Calculated properties

We ran PBEsol on a Va_Si^× center in TiSiC2 (space group P-4m2, no. 115) (32-atom cell, from the pure elements) (remark: doubtful) and found that its defect formation enthalpy ΔHf is 7.66 eV.